Q: What does HSEsol give for HgSe2 (Fm-3m, cubic)?
A: The density of electronic states g(E) within roughly 0.2 eV on either side of the Fermi level is 0.665 states/eV per atom and the average band velocity magnitude at EF is 7.841 10⁵ m/s.

Task: estimate the SOGGA result for BaYPdNiO5 (P4mm, tetragonal) (at 2.5 GPa).
Answer: density of electronic states g(E) within roughly 0.2 eV on either side of the Fermi level 0.270 states/eV per atom

Q: What does HSE06 give for Hg2CdTe3 (I4/mmm, tetragonal)?
A: The density of electronic states g(E) within roughly 0.2 eV on either side of the Fermi level is 0.391 states/eV per atom.

Task: estimate the OFR2 result for Ir3Si4 (R-3m, rhombohedral).
Answer: density of electronic states g(E) within roughly 0.2 eV on either side of the Fermi level 0.283 states/eV per atom

Task: estimate the r²SCAN result for α-CTa2 (P-3m1) (at 7.5 GPa).
Answer: density of electronic states g(E) within roughly 0.2 eV on either side of the Fermi level 0.219 states/eV per atom and average band velocity magnitude at EF 5.045 10⁵ m/s

Q: What does PBEsol give for Hf2AlO (P63/mmc, hexagonal)?
A: The density of electronic states g(E) within roughly 0.2 eV on either side of the Fermi level is 0.540 states/eV per atom, the VRH shear modulus G is 89.07 GPa, the E_VRH is 225.4 GPa, the single-crystal elastic constant C11 is 274.9 GPa, the single-crystal elastic constant C12 is 78.72 GPa and the single-crystal elastic constant C13 is 123.9 GPa.

Q: What does OFR2 give for Zr5Tl (Cmmm, orthorhombic) ((010)-plane biaxial strain: +0.8%)?
A: The density of electronic states g(E) within roughly 0.2 eV on either side of the Fermi level is 1.197 states/eV per atom.

Task: estimate the LDA result for AuGaSTe (P3m1, trigonal) (at the lattice parameters of InGaSTe).
Answer: density of electronic states g(E) within roughly 0.2 eV on either side of the Fermi level 0.392 states/eV per atom

Task: estimate the r²SCAN+rVV10 result for Heusler UNi2In ((001)-plane biaxial strain: +2.4%).
Answer: density of electronic states g(E) within roughly 0.2 eV on either side of the Fermi level 1.415 states/eV per atom, average band velocity magnitude at EF 1.867 10⁵ m/s, ΔE vs. the undeformed cell 14.77 meV atom⁻¹ and average in-plane normal stress (+ tensile, − compressive) 5.919 GPa

Q: What does PBEsol give for Ba2AgAuIn (Imm2)?
A: The density of electronic states g(E) within roughly 0.2 eV on either side of the Fermi level is 0.662 states/eV per atom.

Task: estimate the rSCAN result for CrB-type ScSi.
Answer: density of electronic states g(E) within roughly 0.2 eV on either side of the Fermi level 0.481 states/eV per atom and average band velocity magnitude at EF 4.668 10⁵ m/s

Q: What does BEEF-vdW give for GeSiC (Ima2, orthorhombic) (at 3 GPa)?
A: The density of electronic states g(E) within roughly 0.2 eV on either side of the Fermi level is 0.386 states/eV per atom.

Task: estimate the LDA (VWN) result for ordered MgIn0.75Ga0.25 (P4/mmm, tetragonal).
Answer: density of electronic states g(E) within roughly 0.2 eV on either side of the Fermi level 0.362 states/eV per atom

Task: estimate the SCAN result for GaAlAsBi (Pmn21, orthorhombic).
Answer: density of electronic states g(E) within roughly 0.2 eV on either side of the Fermi level 0.025 states/eV per atom

Q: What does PBEsol+SOC give for Mn2HgGa (P4/mmm, tetragonal)?
A: The density of electronic states g(E) within roughly 0.2 eV on either side of the Fermi level is 0.631 states/eV per atom, the max. atomic spin moment ms is 2.836 μ_B and the maximum absolute local orbital moment is 0.010 μ_B.

Task: estimate the PBEsol result for CaYZn2Ga4 (Amm2) (on the lattice of CaYAu2Ga4).
Answer: density of electronic states g(E) within roughly 0.2 eV on either side of the Fermi level 0.335 states/eV per atom

Q: What does HSE06 give for Cu4SnSb (P4mm, tetragonal)?
A: The density of electronic states g(E) within roughly 0.2 eV on either side of the Fermi level is 0.259 states/eV per atom, the VRH shear modulus G is 35.08 GPa, the E_VRH is 93.27 GPa, the single-crystal elastic constant C11 is 129.4 GPa, the single-crystal elastic constant C12 is 59.94 GPa and the single-crystal elastic constant C13 is 70.63 GPa.

Task: estimate the optB88-vdW result for TaTi2Se6 (C2/m, monoclinic) ((001)-plane biaxial strain: -2.4%).
Answer: density of electronic states g(E) within roughly 0.2 eV on either side of the Fermi level 0.440 states/eV per atom

Task: estimate the PBEsol result for Ti6CrSb2 (Amm2).
Answer: density of electronic states g(E) within roughly 0.2 eV on either side of the Fermi level 1.101 states/eV per atom

Task: estimate the r²SCAN result for NiSe2 (C2/m, monoclinic) ((001)-plane biaxial strain: +2.4%).
Answer: density of electronic states g(E) within roughly 0.2 eV on either side of the Fermi level 0.537 states/eV per atom, ΔE vs. the undeformed cell 9.736 meV atom⁻¹ and average in-plane normal stress (+ tensile, − compressive) 3.496 GPa

Task: estimate the TM result for Zr5In2Ge (I4/mmm, tetragonal).
Answer: density of electronic states g(E) within roughly 0.2 eV on either side of the Fermi level 0.850 states/eV per atom

Task: estimate the HSE06 result for zinc-blende CoN ((110)-plane biaxial strain: +1%).
Answer: density of electronic states g(E) within roughly 0.2 eV on either side of the Fermi level 0.579 states/eV per atom and average band velocity magnitude at EF 6.039 10⁵ m/s

Task: estimate the PBEsol result for Sr3Ga2SnGe (Imm2, orthorhombic).
Answer: density of electronic states g(E) within roughly 0.2 eV on either side of the Fermi level 0.294 states/eV per atom

Q: What does LDA give for NbO2 (Fmm2)?
A: The density of electronic states g(E) within roughly 0.2 eV on either side of the Fermi level is 0.523 states/eV per atom and the average band velocity magnitude at EF is 2.744 10⁵ m/s.